ScZr2Ga9 in P4/mmm by r2SCAN → nearest neighbours (Ga–Ga) 2.87 Å, nearest neighbours (Sc–Ga) 2.87 Å, nearest neighbours (Zr–Ga) 2.88 Å
ScMoB2 in Pmc2_1 by r2SCAN → nearest neighbours (B–B) 1.81 Å, nearest neighbours (Mo–B) 2.29 Å, nearest neighbours (Sc–B) 2.45 Å